First-principles data

compound & symmetry & case & functional & shortest Nb–Nb distance [Å] \\
\hline
Ir4NbSn7 & Immm & close pair & r2SCAN & 3.264 \\